r²SCAN predicts that Fe_Ga at the As core of the 30° Shockley partial dislocation in GaAs (F-43m, No. 216) (Burgers vector 1/6⟨112⟩, line along ⟨110⟩, glide plane (111), core structure: glide set, with its core atoms paired along the line, one defect per 16.0 Å of line) has a Fe nearest-neighbour distance at the dislocation core (q = -1) of 2.45 angstrom, a net atomic charge of Fe at the dislocation core from Löwdin population analysis, charge state -1 of 0.97 e, a Hirshfeld magnetic moment of Fe at the dislocation core in charge state -1 of 3.37 μB, a distance of the lowest-energy site from the dislocation core centre, charge state -1 of 2.2 angstrom and an excess Voronoi cell volume in the defect-free core at its preferred segregation site (charge state -1) of 8.0 %.

r²SCAN gives Fe interstitial at the interstitial-type Frank partial dislocation in Si (Fd-3m, No. 227) (Burgers vector 1/3⟨111⟩, line along ⟨110⟩, fault plane (111), core structure: 5/7 ring, with every atom fourfold, one defect per 15.4 Å of line) (remark: an electronic state is unsure) a Fe nearest-neighbour distance at the dislocation core (q = +1) of 2.26 angstrom, a net atomic charge of Fe at the dislocation core from Löwdin population analysis, charge state +1 of 0.72 e, a Hirshfeld magnetic moment of Fe at the dislocation core in charge state +1 of 2.40 μB, a distance of the lowest-energy site from the dislocation core centre, charge state +1 of 1.8 angstrom and an excess Voronoi cell volume in the defect-free core at its preferred segregation site (charge state +1) of 0.0 %.

r²SCAN predicts that Fe on Ti's site at the I2 stacking fault on (0001) in Ti (P63/mmc) (remark: this method probably overstates the magnetism) has a nearest-neighbor distance of Fe on the site nearest the fault plane of 2.845 angstrom, a nearest-neighbor distance of Fe far from the fault of 2.828 angstrom and a relaxation volume far from the fault of -5.2 Å³.